Li₄Cl₂IBr (space group I-4) by ωB97X => calculated Eg 10.11 eV
Ge3SSeTe (space group Cm) by DFT (LDA) (remark: doubtful: it includes the strain energy of another functional's geometry) => E_f -0.22 eV atom⁻¹
Zr5Zn2C3 (space group R-3m) by PET-MAD-S 1.6 (machine-learned potential) => wavenumber of the lowest-lying optical phonon at the Brillouin zone centre (negative if imaginary) 41.18 cm-1
γ-Si₃N₄ (space group Fd-3m), ε_[110] = -1.6%, uniaxial by DFT-r2SCAN (remark: doubtful: the differences between the cells may be largely numerical noise or rounding) => average electron effective mass 0.38 mₑ; vs experiment: Si3N4 (amorphous): electron mass = 0.5 m_e (film, approximate value)